{"compound": "Ca2RuTcO6", "space_group": "P2_1/c", "method": "DFT-r2SCAN", "formation energy [eV/atom]": -2.25}
{"compound": "TiW2Ni", "space_group": "P4/nmm", "method": "DFT-r2SCAN", "formation energy [eV/atom]": -0.16}
{"compound": "CaYFeO4", "space_group": "P4/nmm", "method": "r2SCAN+U", "magnetic moment [μB/atom]": 0.00}
{"compound": "MnCo2Ir", "space_group": "P4/mmm", "method": "DFT-r2SCAN", "density [g/cm³]": 12.33, "energy above competing phases [meV/atom]": 16, "cohesive energy [eV/atom]": 5.17, "states at Fermi level [per eV per atom]": 0.73}
{"compound": "Cu2RhO2F", "space_group": "P-1", "method": "r2SCAN+U", "density [g/cm³]": 6.53, "energy above competing phases [meV/atom]": 34, "states at Fermi level [per eV per atom]": 0.04}
{"compound": "Cu2MoO3", "space_group": "P3", "method": "DFT-r2SCAN", "magnetic moment [μB/atom]": 0.00}
{"compound": "Sc4As2S3", "space_group": "I4/mmm", "method": "r2SCAN+rVV10", "formation energy [eV/atom]": -1.81}
{"compound": "La2YB3N6", "space_group": "P-1", "method": "r2SCAN+rVV10", "formation energy [eV/atom]": -1.62}
{"compound": "Zn7Fe22O40", "space_group": "P1", "method": "r2SCAN+U", "formation energy [eV/atom]": -1.69}
{"compound": "Ga5RuO4", "space_group": "C2/m", "method": "DFT-r2SCAN", "density [g/cm³]": 7.05, "energy above competing phases [meV/atom]": 79, "states at Fermi level [per eV per atom]": 0.08}
{"compound": "Cu5O4", "space_group": "C2/m", "method": "r2SCAN+U", "bulk modulus [GPa]": 128}
{"compound": "Co4Ge", "space_group": "I4/m", "method": "a learned potential", "height above the crystal of the lowest other structure that a search finds, as a learned potential, and not DFT, relaxes both [meV per atom]": -50}